First-principles data

## NaMnAs [#129]
r2SCAN+rVV10 results
electron effective mass: 1.37 m0

## MgGe(PO4)2 [#12]
r²SCAN results
volume: 10 Å3/atom